Calculated properties

| crystal | method | remark | result |
|---|---|---|---|
| single Mg atom adsorbed on Rh(110) | transition-state theory on PBEsol | the same calculation in r2SCAN+rVV10 missed its lab check on barriers | rate per path of hopping in the easiest direction (25 °C) 1.7e+08 s⁻¹; rate per path of hopping in the easiest direction (100 °C) 1.2e+09 s⁻¹; rate per path of hopping in the easiest direction (250 °C) 1.1e+10 s⁻¹; rate per path of hopping in the easiest direction (400 °C) 3.7e+10 s⁻¹ |
| a single Ni adatom on bare β-Mo2N(001) | transition-state theory on rev-vdW-DF2 | the same calculation in r2SCAN+rVV10 missed its lab check on barriers | rate per path of hopping in the easiest direction (25 °C) 0.00021 s⁻¹; rate per path of hopping in the easiest direction (100 °C) 0.33 s⁻¹; rate per path of hopping in the easiest direction (250 °C) 1500 s⁻¹; rate per path of hopping in the easiest direction (400 °C) 160000 s⁻¹ |
| single F atom adsorbed on Al(100) | transition-state theory on r2SCAN+rVV10 | this method missed its lab check on barriers | rate per path of hopping in the easiest direction (25 °C) 1.5e+09 s⁻¹; rate per path of hopping in the easiest direction (100 °C) 8.7e+09 s⁻¹; rate per path of hopping in the easiest direction (250 °C) 6.4e+10 s⁻¹; rate per path of hopping in the easiest direction (400 °C) 1.9e+11 s⁻¹ |
| a single Co adatom on Ta(110) with Au in a quarter of its top layer | transition-state theory on PBEsol with r2SCAN+rVV10's prefactor | not checked against measurements; the added element's arrangement is assumed | rate per path of hopping in the easiest direction (25 °C) 7e-05 s⁻¹; rate per path of hopping in the easiest direction (100 °C) 0.16 s⁻¹; rate per path of hopping in the easiest direction (250 °C) 1100 s⁻¹; rate per path of hopping in the easiest direction (400 °C) 150000 s⁻¹ |
| single Ag adatom on clean Si(100)-p(2×2) with buckled dimers | transition-state theory on HSE06//r2SCAN+rVV10 with r2SCAN+rVV10's prefactor | the same calculation in r2SCAN+rVV10 missed its lab check on barriers | rate per path of hopping in the easiest direction (25 °C) 1.3e+07 s⁻¹; rate per path of hopping in the easiest direction (100 °C) 1.8e+08 s⁻¹; rate per path of hopping in the easiest direction (250 °C) 3.4e+09 s⁻¹; rate per path of hopping in the easiest direction (400 °C) 1.8e+10 s⁻¹ |
| a single Rh adatom on Au(111) | transition-state theory on RPBE with r2SCAN+rVV10's prefactor | the same calculation in r2SCAN+rVV10 missed its lab check on barriers; functionals disagree on its spin | rate per path of hopping in the easiest direction (25 °C) 2.6e+10 s⁻¹; rate per path of hopping in the easiest direction (100 °C) 6.5e+10 s⁻¹ |
| isolated Hf adatom on an h-BN monolayer | transition-state theory on r2SCAN+rVV10 | this method missed its lab check on barriers; only a scale, as the barrier is under 3 kT | rate per path of hopping in the easiest direction (400 °C) 1.3e+11 s⁻¹ |
| a single O adatom on monolayer 1T-PtSe2 | transition-state theory on rev-vdW-DF2 | the same calculation in r2SCAN+rVV10 missed its lab check on barriers; the prefactor is assumed, and may be tenfold off | rate per path of hopping in the easiest direction (25 °C) 9.9e-07 s⁻¹; rate per path of hopping in the easiest direction (100 °C) 0.0074 s⁻¹; rate per path of hopping in the easiest direction (250 °C) 210 s⁻¹; rate per path of hopping in the easiest direction (400 °C) 66000 s⁻¹ |